Simulation summary

r²SCAN on HSE06 geometries gives W on C's site in C (Fd-3m) (charge 0, spin 1, about Td symmetry) a net spin on all the C atoms of 0.69 electrons and a net spin on all the W atoms of 1.31 electrons.

r²SCAN on HSE06 geometries gives a complex of a vacant C site and Sc replacing Si (Va<sub>C</sub>–Sc<sub>Si</sub>) in 4H-SiC (4H polytype, charge -2, spin 1/2, on the hexagonal site of C and the quasi-cubic site of Si, about Cs symmetry) a net spin on all the C atoms of 0.25 electrons, a net spin on all the Sc atoms of 0.21 electrons and a net spin on all the Si atoms of 0.54 electrons.